DFT results

We ran r2SCAN+rVV10//rev-vdW-DF2 on Co(CO)3(NO) adsorbed on Si-terminated CoSi2(111) precovered with 8.1 H per nm² (1.12 nm² cell) (remark: the same calculation in rev-vdW-DF2 missed its lab check on clean surfaces; the layer rearranges into a lower form than its reference) and found that its adsorption energy ΔE_ads (exothermic negative) is -0.48 eV and its shift in adsorption energy vs. the clean surface (positive if weaker) is -0.02 eV.
We ran RPBE//rev-vdW-DF2 on CH3CH2CH2N(CH3)CH3 adsorbate on Ni2Al3(10-11), Al-terminated (remark: the same calculation in rev-vdW-DF2 missed its lab check) and found that its adsorption energy ΔE_ads (exothermic negative) is -0.18 eV and its formation energy referenced to gas-phase CH4, NH3 and H2 is 4.58 eV.
We ran r2SCAN+rVV10//rev-vdW-DF2 on MoF5 on Al/Mo(110) at an Al precoverage of 14.3 atoms/nm² (1.12 nm² cell) (remark: the same calculation in rev-vdW-DF2 missed its lab check on clean surfaces; an adsorbed state may be short-lived; it may split as it lands) and found that its adsorption energy ΔE_ads (exothermic negative) is -4.24 eV and its shift in adsorption energy vs. the clean surface (positive if weaker) is 0.28 eV.
We ran ωB97M-V//r2SCAN+rVV10 on TiBr4 adsorbed on Si(111)-(1×1)-H with monolayer H termination of the top Si atoms (coverage 0.87 per nm², intact) (remark: not checked against measurements) and found that its adsorbate binding energy Eb (more negative = stronger binding) is -0.45 eV.
We ran rev-vdW-DF2 on AlI adsorbed on Al-terminated NiAl(100) (remark: this method missed its lab check) and found that its adsorption energy ΔE_ads (exothermic negative) is -2.76 eV and its formation energy with Al(s), HI(g) and H2(g) as reference states is -2.26 eV.
When HCl adsorbed on Si-terminated NiSi2(111) precovered with 5.2 Cl per nm² (1.15 nm² cell) is calculated with rev-vdW-DF2 (remark: this method missed its lab check on clean surfaces), the adsorption energy ΔE_ads (exothermic negative) is -0.34 eV and the shift in adsorption energy vs. the clean surface (positive if weaker) is -0.14 eV.
We ran optB88-vdW//rev-vdW-DF2 on NO on Ru(0001) precovered with C10H14 (p-cymene) at 0.6 per nm² (1.59 nm² cell, cymene: p-cymene) (remark: the same calculation in rev-vdW-DF2 missed its lab check on clean surfaces) and found that its adsorption energy ΔE_ads (exothermic negative) is -2.93 eV.
When CH3CCH on Al-terminated ZrAl3(110) with the ZrAl₃-type (D0₂₃) structure is calculated with rev-vdW-DF2 (remark: this method missed its lab check), the adsorption energy ΔE_ads (exothermic negative) is -2.37 eV and the formation energy relative to CH4(g) and H2(g) is 2.47 eV.
When adsorbed N2 on Rh(100) is calculated with rev-vdW-DF2 (remark: this method missed its lab check), the adsorption energy ΔE_ads (exothermic negative) is -0.74 eV and the formation energy relative to NH3(g) and H2(g) is 0.95 eV.
When GaMe3 adsorbed on hydroxylated tetragonal SrTiO3(001), SrO-ended, with 3.3 OH that bridge two Sr and 3.3 lattice OH per nm² (coverage 0.83 per nm², intact) is calculated with ωB97M-V//r2SCAN+rVV10 (remark: not checked against measurements; the real surface's reconstruction is left out; the surface is metastable, as it has a lower form; a bond of the surface opens), the adsorbate binding energy Eb (more negative = stronger binding) is -1.81 eV.
When HBr adsorbed on 4H-SiC(000-1), with one H on each top C atom (coverage 1.02 per nm², intact) is calculated with rev-vdW-DF2//r2SCAN+rVV10 (remark: not checked against measurements), the adsorbate binding energy Eb (more negative = stronger binding) is -0.16 eV.
When Ru(EtCp)2 adsorbed on bare monoclinic HfO2(001) (coverage 0.95 per nm², intact) is calculated with ωB97M-V//r2SCAN+rVV10 (remark: not checked against measurements; partly dissociated, with a bond stretched by over 18%; the surface is metastable, as it has a lower form; a bond of the surface opens), the adsorbate binding energy Eb (more negative = stronger binding) is -1.35 eV.
We ran r2SCAN+rVV10 on EtOH adsorbed on chlorinated α-Al2O3(0001), with 5.1 terminal Cl and 5.1 bridging OH per nm² (coverage 0.73 per nm², intact) (remark: not checked against measurements) and found that its adsorbate binding energy Eb (more negative = stronger binding) is -1.13 eV.
We ran r2SCAN+rVV10//rev-vdW-DF2 on adsorbed CO2 on CoAl(110) (mixed Al/Co termination, CO precoverage 6.6 nm⁻²) (0.91 nm² cell) (remark: the same calculation in rev-vdW-DF2 missed its lab check on clean surfaces; the layer rearranges into a higher form than its reference, and a lower one may exist; the slab's lower magnetic state isn't used) and found that its adsorption energy ΔE_ads (exothermic negative) is -0.87 eV and its shift in adsorption energy vs. the clean surface (positive if weaker) is 0.15 eV.
We ran optB88-vdW//rev-vdW-DF2 on CH3 on the Si-terminated tetragonal WSi2(112) surface at an initial F coverage of 16.9 atoms/nm² (1.24 nm² cell) (remark: the same calculation in rev-vdW-DF2 missed its lab check on clean surfaces; the surface itself rearranges; the layer has a lower arrangement that the search missed; may include a further rebuilding of the surface) and found that its adsorption energy ΔE_ads (exothermic negative) is -2.12 eV.
When HCOOH adsorbed on the hydroxylated (110) surface of rutile SnO2 carrying 4.7 terminal and 4.7 bridging OH per nm² (coverage 0.78 per nm², intact) is calculated with RPBE-D3//r2SCAN+rVV10 (remark: not checked against measurements; depends on the slab's thickness), the adsorbate binding energy Eb (more negative = stronger binding) is -0.52 eV.
We ran RPBE//rev-vdW-DF2 on SiCl4 adsorbed on Si-terminated IrSi(011) (axes b < a < c) precovered with 7.6 Si per nm² (1.57 nm² cell) (remark: the same calculation in rev-vdW-DF2 missed its lab check on clean surfaces) and found that its adsorption energy ΔE_ads (exothermic negative) is 0.27 eV and its shift in adsorption energy vs. the clean surface (positive if weaker) is -0.01 eV.
When NH2 on freestanding 1L-MoSe2 (coverage 0.66 per nm², intact) is calculated with r2SCAN+rVV10 (remark: not checked against measurements), the adsorbate binding energy Eb (more negative = stronger binding) is -0.21 eV.
When NiCp2 adsorbed on Ir(111), with a quarter layer of O in fcc hollows (2×2) (coverage 0.98 per nm², intact) is calculated with vdW-DF2 (remark: not checked against measurements; partly dissociated, with a bond stretched by over 18%), the adsorbate binding energy Eb (more negative = stronger binding) is -1.29 eV.
We ran optB88-vdW//rev-vdW-DF2 on I-precovered (5.9 atoms/nm²), Si-terminated C54-TiSi2(111) with adsorbed TiCl4 (1.36 nm² cell) (remark: the same calculation in rev-vdW-DF2 missed its lab check on clean surfaces; the layer has a lower arrangement that the search missed) and found that its adsorption energy ΔE_ads (exothermic negative) is -0.61 eV.
We ran r2SCAN+rVV10//rev-vdW-DF2 on NbF5 adsorbed on Si-terminated NbSi2(10-12) precovered with 9.8 H per nm² (1.53 nm² cell) (remark: the same calculation in rev-vdW-DF2 missed its lab check on clean surfaces; it may split as it lands) and found that its adsorption energy ΔE_ads (exothermic negative) is -0.63 eV.
We ran optB88-vdW//rev-vdW-DF2 on MoO2Br2 adsorbed on Si-terminated Mo3Si(110) precovered with 7.4 Br per nm² (1.35 nm² cell) (remark: the same calculation in rev-vdW-DF2 missed its lab check on clean surfaces) and found that its adsorption energy ΔE_ads (exothermic negative) is -0.50 eV.
We ran r2SCAN+rVV10//rev-vdW-DF2 on Cu(Me-amd) adsorbed on Al/Cu-terminated η2-CuAl(001) (axes b < c < a) (Me-amd: N,N'-dimethylacetamidinate) (remark: the same calculation in rev-vdW-DF2 missed its lab check) and found that its adsorption energy ΔE_ads (exothermic negative) is -4.96 eV and its ΔE_form (ref. Cu(s), CH4(g), NH3(g), H2(g)) is 3.55 eV.
When Cu(P(CH3)3)(acac) adsorbed on Al-terminated θ-CuAl2(001) precovered with 1.6 acac per nm² (1.83 nm² cell, acac: acetylacetonate) is calculated with RPBE//rev-vdW-DF2 (remark: the same calculation in rev-vdW-DF2 missed its lab check on clean surfaces; the surface itself rearranges; an adsorbed state may be short-lived; it may split as it lands), the adsorption energy ΔE_ads (exothermic negative) is -0.98 eV.
We ran r2SCAN+rVV10//rev-vdW-DF2 on chlorine adatom on Si-terminated MoSi2(112) (tetragonal) bearing 4.0 preadsorbed PF3 groups per square nanometre (1.24 nm² cell) (remark: the same calculation in rev-vdW-DF2 missed its lab check on clean surfaces; the surface itself rearranges; the layer rearranges into a lower form than its reference; an adsorbed state may be short-lived; the layer has a lower arrangement that the search missed; the search may have missed a lower arrangement of the layer) and found that its adsorption energy ΔE_ads (exothermic negative) is -4.13 eV.
We ran RPBE//rev-vdW-DF2 on Ni(EtCp)2 adsorbed on Ni/Si-terminated NiSi(111) precovered with 7.8 Ni per nm² (1.54 nm² cell) (remark: the same calculation in rev-vdW-DF2 missed its lab check on clean surfaces; an adsorbate's ring lies on the surface, and has nearly left its metal) and found that its adsorption energy ΔE_ads (exothermic negative) is -0.06 eV.
When EtSH adsorbed on GaAs(110), with one OH on each top Ga and one H on each top As (coverage 0.74 per nm², intact) is calculated with r2SCAN+rVV10 (remark: not checked against measurements; the surface is metastable, as it has a lower form; at best metastable, as a reacted form is lower in r2SCAN+rVV10), the adsorbate binding energy Eb (more negative = stronger binding) is -0.56 eV.
When CH3 adsorbed on Al-terminated RuAl(100) precovered with 1.9 dmbd per nm² (1.61 nm² cell, dmbd: 2,3-dimethylbutadiene) is calculated with rev-vdW-DF2 (remark: this method missed its lab check on clean surfaces), the adsorption energy ΔE_ads (exothermic negative) is -2.34 eV.
We ran RPBE-D3//r2SCAN+rVV10 on Ti(NMe2)4 adsorbed on GaN(0001), with NH2 on three in four of the top Ga atoms and NH3 on the rest (coverage 0.95 per nm², intact) (remark: not checked against measurements; the slab has an unscreened polarization field) and found that its adsorbate binding energy Eb (more negative = stronger binding) is -0.68 eV.
When CO adsorbate on a bare β-Si3N4(10-10) slab (coverage 0.76 per nm², intact) is calculated with ωB97M-V//r2SCAN+rVV10 (remark: not checked against measurements; a bond of the surface opens), the adsorbate binding energy Eb (more negative = stronger binding) is -1.40 eV.
When Ge(100)-(2×1) with one Cl on each dimer atom and adsorbed WCl5 (coverage 0.78 per nm², intact) is calculated with ωB97M-V//r2SCAN+rVV10 (remark: not checked against measurements), the adsorbate binding energy Eb (more negative = stronger binding) is -0.45 eV.
When aniline adsorbed on hydroxylated monoclinic ZrO2(-111), with 2.3 terminal OH, 2.3 bridging OH and 2.3 H2O per nm² (coverage 0.75 per nm², intact) is calculated with RPBE-D3//r2SCAN+rVV10 (remark: not checked against measurements), the adsorbate binding energy Eb (more negative = stronger binding) is -1.17 eV.